Computed values

Calculations on Fe3Pd6Cu2 (C2/m) with DFT-r2SCAN yield a plasma frequency of 4.76 eV, a rms Fermi velocity of 4.80 ×10⁵ m/s, a resistivity times mean free path of 14.5 ×10⁻¹⁶ Ω m², a lowest plasma frequency of 4.24 eV, a highest plasma frequency of 5.09 eV and a resistivity times mean free path along best axis of 12.8 ×10⁻¹⁶ Ω m².
With DFT-r2SCAN, we obtain for BaMgPd2In4 (Amm2) a plasma frequency of 4.10 eV, a rms Fermi velocity of 7.12 ×10⁵ m/s, a resistivity times mean free path of 22.3 ×10⁻¹⁶ Ω m², a lowest plasma frequency of 3.49 eV, a highest plasma frequency of 4.71 eV and a resistivity times mean free path along best axis of 16.8 ×10⁻¹⁶ Ω m².